First-principles data

## NaFeSn$_{2}$O$_{6}$ (space group C2/c, no. 15), +0.8% biaxial strain in the (001) plane
r2SCAN results
remark: not the ground state
V/N: 13.9 Å³ per atom

## Cs2O (space group R-3m), +4.5% shear strain between [0001] and [1-100]
PBE results
theoretical bandgap energy: 0.55 eV
observed: unstrained Cs2O (R-3m): band gap 2.0 eV

## InGaSe2, sheet
r2SCAN results
average in-plane Young's modulus Y$_{2D}$: 63.54 N/m

## h-YFeO$_{3}$ (space group P6$_{3}$/mmc, no. 194), +4.5% biaxial strain in the (0001) plane
SCAN results
remark: not the ground state
largest atomic spin magnetic moment: 4.098 μ_B